DFT results

Calculations on the reaction As-Se + HF → As-F + H-Se of one molecule with one As-Se bond in amorphous phase of As₂Se₃ (at one 2.4 Å bond picked as typical, with the attacked As bonded to 3 Se, and the leaving Se to 2 As at an angle of 100° to the bond, before the molecule comes) with r2SCAN+rVV10 (remark: a learned potential made the glass) yield a q_Bader(attacked As) of 0.49 e and a net Bader charge on the departing Se of -0.32 e.